Computed values

According to r2SCAN, an O atom (bonded to 1 In and 2 Ga; 3.86 Å from the defect) at an O vacancy (charge +2; the missing O was bonded to 2 In and 1 Zn; nearest metals Zn at 2.1 Å, In at 2.2 Å, In at 2.4 Å, Ga at 3.1 Å and Ga at 3.4 Å) in glassy InGaZnO4 (remark: not checked against measurements; a learned potential made the glass; without the cell's charged background, about 0.2 eV higher per unit of positive charge; with the core hole its sign may differ) has an initial-state O 1s binding energy relative to the average for oxygen in the defect-free film of -0.18 eV and an O 1s binding energy shift without final-state effects, relative to the same atom in the absence of the defect of 0.11 eV.